DFT results

Formula	Space group	Functional	Result
WMnB	Pnma	DFT (r2SCAN)	states at the Fermi level per eV per atom of its element (W 5d) 0.32; states at the Fermi level per eV per atom of its element (Mn 3d) 0.47; states at the Fermi level per eV per atom of its element (B 2p) 0.080
V2RhIr9	P4/mmm	DFT (r2SCAN)	resistivity times mean free path along worst axis 13.9 ×10⁻¹⁶ Ω m²